Computed values

| Formula | System | Method | Remark | Bromine–hydrogen separation in the transition state for the bond that breaks [angstrom] | Lower bound for the imaginary wavenumber at the transition state [cm-1] |
|---|---|---|---|---|---|
| amorphous Al2O3 with 7.2 F per nm² | etch step HBr(g) → Br (on 1 Al) + H (on 1 O), with the surface's O-Al and O-Al parted (HBr splitting its H-Br bond, starting over Al and O), 1.11 nm² cell | r2SCAN+rVV10 | one patch of a glass that a learned potential made; the surface is metastable, as it has a lower form | 1.58 | 446 |